Computed values

With r2SCAN+rVV10, we obtain for BiLa4SnTe2 [P2/m, #10] an unscreened plasma energy of the conduction electrons of 3.01 eV, a lowest volume plasmon energy Ep of 0.78 eV, a transparency bandwidth above the plasmon resonance of 0.00 eV, an absorptance averaged over the solar spectrum in the opaque limit of 64 %, a VLT (10 nm film) of 40 % and a spectral width of the indefinite-permittivity range of 0.00 eV.
With r²SCAN, we obtain for Mg2Pd5 [C2/c, #15] an unscreened plasma energy of the conduction electrons of 4.12 eV, a smallest principal value of unscreened ħω_p of 3.71 eV, a −ε′/ε″ (633 nm) of 0.37, an absorptance averaged over the solar spectrum in the opaque limit of 36 %, a VLT (10 nm film) of 25 % and a spectral width of the indefinite-permittivity range of 0.00 eV.
Calculations on CuSn2Zr6 [P-62m, #189] with r²SCAN yield an unscreened plasma energy of the conduction electrons of 3.07 eV, a smallest principal value of unscreened ħω_p of 1.84 eV, a lowest volume plasmon energy Ep of 16.07 eV, an absorptance averaged over the solar spectrum in the opaque limit of 46 %, a VLT (10 nm film) of 27 % and a spectral width of the indefinite-permittivity range of 0.00 eV.
Calculations on Sr2GaTcO6 [Fm-3m] with r²SCAN yield an unscreened plasma energy of the conduction electrons of 2.07 eV, a lowest volume plasmon energy Ep of 1.00 eV, a transparency bandwidth above the plasmon resonance of 1.86 eV, an absorptance averaged over the solar spectrum in the opaque limit of 80 %, a VLT (10 nm film) of 93 % and a mean interband ε″ (800–2500 nm) of 0.18.
With r²SCAN, we obtain for C3GeTi6 [P2_1/m, #11] an unscreened plasma energy of the conduction electrons of 2.15 eV, a smallest principal value of unscreened ħω_p of 1.51 eV, a lowest volume plasmon energy Ep of 20.00 eV, an absorptance averaged over the solar spectrum in the opaque limit of 48 %, a VLT (10 nm film) of 29 % and a spectral width of the indefinite-permittivity range of 0.00 eV.
Calculations on HfN5Zr5 [C2/m, #12] with r²SCAN yield an unscreened plasma energy of the conduction electrons of 4.23 eV, a smallest principal value of unscreened ħω_p of 3.33 eV, a lowest volume plasmon energy Ep of 16.01 eV, a −ε′/ε″ (633 nm) of 0.53, an absorptance averaged over the solar spectrum in the opaque limit of 36 % and a VLT (10 nm film) of 28 %.
Calculations on P3PdSr2Zn2 [P6_3/mmc, #194] with r²SCAN yield an unscreened plasma energy of the conduction electrons of 2.98 eV, a smallest principal value of unscreened ħω_p of 0.18 eV, a lowest volume plasmon energy Ep of 14.20 eV, an interband absorption onset energy of 0.66 eV, an absorptance averaged over the solar spectrum in the opaque limit of 66 % and a VLT (10 nm film) of 55 %.
Calculations on Fe3Co2 [P4/mmm] with r²SCAN yield an unscreened plasma energy of the conduction electrons of 6.41 eV, a smallest principal value of unscreened ħω_p of 6.32 eV, a lowest volume plasmon energy Ep of 8.88 eV, a −ε′/ε″ (633 nm) of 0.02, an absorptance averaged over the solar spectrum in the opaque limit of 38 % and a VLT (10 nm film) of 24 %.
Calculations on Sr2Cu2Sn3 [Cmcm] with r²SCAN yield an unscreened plasma energy of the conduction electrons of 3.33 eV, a smallest principal value of unscreened ħω_p of 2.39 eV, a lowest volume plasmon energy Ep of 12.26 eV, an absorptance averaged over the solar spectrum in the opaque limit of 50 %, a VLT (10 nm film) of 22 % and a spectral width of the indefinite-permittivity range of 0.00 eV.
With r²SCAN, we obtain for Sc4IrPd2 [R-3m] an unscreened plasma energy of the conduction electrons of 3.43 eV, a smallest principal value of unscreened ħω_p of 3.23 eV, a lowest volume plasmon energy Ep of 11.60 eV, a −ε′/ε″ (633 nm) of 0.12, an absorptance averaged over the solar spectrum in the opaque limit of 45 % and a VLT (10 nm film) of 35 %.
Calculations on L12 Au3Li with r²SCAN yield an unscreened plasma energy of the conduction electrons of 6.62 eV, a −ε′/ε″ (633 nm) of 3.5, an absorptance averaged over the solar spectrum in the opaque limit of 22 %, a VLT (10 nm film) of 53 % and a mean interband ε″ (800–2500 nm) of 51.
Calculations on GePdSr [P2_13, #198] with r²SCAN yield an unscreened plasma energy of the conduction electrons of 2.47 eV, a lowest volume plasmon energy Ep of 11.96 eV, an absorptance averaged over the solar spectrum in the opaque limit of 47 %, a VLT (10 nm film) of 27 % and a mean interband ε″ (800–2500 nm) of 30.
Calculations on Ag3LaSi2 [C2/m, #12] with r²SCAN yield an unscreened plasma energy of the conduction electrons of 3.56 eV, a smallest principal value of unscreened ħω_p of 2.63 eV, a lowest volume plasmon energy Ep of 12.77 eV, an absorptance averaged over the solar spectrum in the opaque limit of 46 %, a VLT (10 nm film) of 29 % and a spectral width of the indefinite-permittivity range of 0.00 eV.
Calculations on AlMnV2 [Immm, #71] with r²SCAN yield an unscreened plasma energy of the conduction electrons of 3.27 eV, a smallest principal value of unscreened ħω_p of 1.97 eV, a lowest volume plasmon energy Ep of 16.80 eV, an absorptance averaged over the solar spectrum in the opaque limit of 45 %, a VLT (10 nm film) of 15 % and a spectral width of the indefinite-permittivity range of 0.00 eV.
Calculations on CuSbSe [P2_13, #198] with r²SCAN yield an unscreened plasma energy of the conduction electrons of 2.62 eV, a lowest volume plasmon energy Ep of 17.75 eV, a −ε′/ε″ (633 nm) of 0.02, an absorptance averaged over the solar spectrum in the opaque limit of 42 %, a VLT (10 nm film) of 25 % and a mean interband ε″ (800–2500 nm) of 42.
Calculations on Co2Ge7Y3 [Cmmm, #65] with r²SCAN yield an unscreened plasma energy of the conduction electrons of 3.85 eV, a smallest principal value of unscreened ħω_p of 2.33 eV, a lowest volume plasmon energy Ep of 16.51 eV, an absorptance averaged over the solar spectrum in the opaque limit of 42 %, a VLT (10 nm film) of 18 % and a spectral width of the indefinite-permittivity range of 0.00 eV.
With r²SCAN, we obtain for Rh7Sc4Si6 [Im-3m, #229] an unscreened plasma energy of the conduction electrons of 2.94 eV, a lowest volume plasmon energy Ep of 18.68 eV, an absorptance averaged over the solar spectrum in the opaque limit of 50 %, a VLT (10 nm film) of 20 % and a mean interband ε″ (800–2500 nm) of 15.
With r²SCAN, we obtain for InRh4Sc3 [R-3m, #166] an unscreened plasma energy of the conduction electrons of 2.36 eV, a lowest volume plasmon energy Ep of 12.06 eV, a −ε′/ε″ (633 nm) of 0.27, an absorptance averaged over the solar spectrum in the opaque limit of 43 %, a VLT (10 nm film) of 40 % and a spectral width of the indefinite-permittivity range of 0.00 eV.
Calculations on Pt9Ti2Zn [P4/mmm, #123] with r²SCAN yield an unscreened plasma energy of the conduction electrons of 3.61 eV, a smallest principal value of unscreened ħω_p of 3.51 eV, a lowest volume plasmon energy Ep of 21.71 eV, an absorptance averaged over the solar spectrum in the opaque limit of 38 %, a VLT (10 nm film) of 8 % and a spectral width of the indefinite-permittivity range of 0.00 eV.
Calculations on IrMn3 [P6_3/mmc, #194] with r²SCAN yield an unscreened plasma energy of the conduction electrons of 3.71 eV, an absorptance averaged over the solar spectrum in the opaque limit of 41 %, a VLT (10 nm film) of 19 % and a mean interband ε″ (800–2500 nm) of 38.
Calculations on Al2NiPt3Y2 [P3m1, #156] with r²SCAN yield an unscreened plasma energy of the conduction electrons of 4.60 eV, a smallest principal value of unscreened ħω_p of 3.72 eV, a lowest volume plasmon energy Ep of 13.69 eV, a −ε′/ε″ (633 nm) of 0.41, an absorptance averaged over the solar spectrum in the opaque limit of 38 % and a VLT (10 nm film) of 36 %.
With r²SCAN, we obtain for Ca3Ag2Sn [P-3m1] an unscreened plasma energy of the conduction electrons of 3.16 eV, a lowest volume plasmon energy Ep of 10.90 eV, a −ε′/ε″ (633 nm) of 0.54, an absorptance averaged over the solar spectrum in the opaque limit of 39 %, a VLT (10 nm film) of 43 % and a spectral width of the indefinite-permittivity range of 0.00 eV.
Calculations on CCrGaTa [P-3m1, #164] with r²SCAN yield an unscreened plasma energy of the conduction electrons of 2.90 eV, a smallest principal value of unscreened ħω_p of 1.04 eV, a lowest volume plasmon energy Ep of 20.20 eV, an absorptance averaged over the solar spectrum in the opaque limit of 46 %, a VLT (10 nm film) of 22 % and a spectral width of the indefinite-permittivity range of 0.03 eV.
With r²SCAN, we obtain for As2HfNbTe2 [Imm2, #44] an unscreened plasma energy of the conduction electrons of 3.68 eV, a smallest principal value of unscreened ħω_p of 2.31 eV, a lowest volume plasmon energy Ep of 18.97 eV, an absorptance averaged over the solar spectrum in the opaque limit of 54 %, a VLT (10 nm film) of 27 % and a spectral width of the indefinite-permittivity range of 0.50 eV.